Simulation summary

r2SCAN meta-GGA gives the (100) ScNiSi surface (#62) (terminated by Sc over Ni) a perpendicular relaxation of the outermost scandium atoms away from the slab's central plane of -0.22 angstrom. r2SCAN+rVV10 gives the (100) Cr4GeTe8 surface (#216) (terminated by 2 Te over Cr2Te2) a perpendicular relaxation of the outermost tellurium atoms away from the slab's central plane of 0.04 angstrom. r2SCAN meta-GGA gives the (20-1) surface of K2Zn2Si8O19 (C2) (ending in O over Zn and O) a perpendicular relaxation of the outermost oxygen atoms away from the slab's central plane of -0.27 angstrom. r2SCAN meta-GGA gives the (100) LaCrAsO surface (#129) (terminated by LaCrAsO over LaCrAsO) a perpendicular relaxation of the outermost lanthanum atoms away from the slab's central plane of -0.17 angstrom, a perpendicular relaxation of the outermost chromium atoms away from the slab's central plane of -0.38 angstrom, a perpendicular relaxation of the outermost arsenic atoms away from the slab's central plane of -0.14 angstrom and a perpendicular relaxation of the outermost oxygen atoms away from the slab's central plane of 0.01 angstrom.